Simulation summary

| Formula | Symmetry | Case | Method | Remark | Result |
|---|---|---|---|---|---|
| CaGe4O9 | C2 | - | r2SCAN meta-GGA | - | elastic modulus c44 61.6 GPa; elastic modulus c55 73.0 GPa; elastic modulus c66 39.4 GPa; elastic modulus c15 -10.4 GPa; elastic modulus c25 -14.4 GPa; elastic modulus c35 -22.6 GPa |
| Sr₃MgPtO₆ | R-3c, #167 | positive charge carriers (holes) | r²SCAN+SOC | The holes are so heavy that they may hop rather than move in bands, which the calculation assumes | Seebeck coefficient α for a doping density of 1e+18/cm³ at 900 K 801 μV/K; Seebeck coefficient α for a doping density of 1e+19/cm³ at 900 K 603 μV/K; Seebeck coefficient α for a doping density of 1e+20/cm³ at 900 K 404 μV/K; Seebeck coefficient α for a doping density of 1e+21/cm³ at 900 K 201 μV/K |
| PbNi(SeO₃)₂ | Cmc2₁, #36 | - | r²SCAN+U | without LO-TO splitting | highest phonon wavenumber at q = 0 (without LO–TO splitting) 818 1/cm |
| SrCaZnP2 | Cmc21 | at 600 K | r2SCAN meta-GGA | - | a-axis lattice thermal conductivity of a single 100 nm grain 1.7 W/(m·K); b-axis lattice thermal conductivity of a single 100 nm grain 0.99 W/(m·K); κ_L along c in a single 100 nm grain 1.2 W/(m·K) |
| SrPdTeO₆ | P312, #149 | CB electrons | HSE06+SOC | - | Seebeck coefficient α for a doping density of 1e+18/cm³ at 600 K -772 μV/K; Seebeck coefficient α for a doping density of 1e+19/cm³ at 600 K -574 μV/K; Seebeck coefficient α for a doping density of 1e+20/cm³ at 600 K -376 μV/K; Seebeck coefficient α for a doping density of 1e+21/cm³ at 600 K -185 μV/K |
| SrCo₂(PO₄)₂ | P-1, #2 | at T = 600 K | r²SCAN+U | - | phonon frequency below which 50% of the heat is carried for a grain size of 100 nm 46 1/cm; phonon frequency below which 90% of the heat is carried for a grain size of 100 nm 142 1/cm |
| half-Heusler TaRhSn | - | at T = 600 K | r2SCAN meta-GGA | - | median mean free path Λ of thermal energy carriers 27 nm; thermal-conductivity-weighted median phonon group velocity 2.5 km s⁻¹; median phonon scattering time for heat-carrying modes 8.8 ps |
| ReBe₂₂ | Fd-3m, #227 | - | r2SCAN meta-GGA | - | √⟨u²⟩ per Cartesian component for Re at 298 K 0.045 Å; √⟨u²⟩ per Cartesian component for Be at 298 K 0.077 Å |